DFT results

When a surface Al atom (bonded to 4 O; 3.0 Å below the adsorbate-free surface's top heavy atom) beside reacted W(NtBu)2(NMe2)2 (turned into C12H31N4W (with H from the slab, on O)) on amorphous Al2O3 with 7.2 OH per nm² (coverage 0.45 per nm²) is calculated with r2SCAN on r2SCAN+rVV10 geometries (remark: one small patch, and a learned potential made the glass; the surface is metastable, as it has a lower form; other products may be lower), the ground-state q_Bader(Al) is 2.48 e and the q_Bader(Al) with the core hole (hole charge included) is 2.94 e.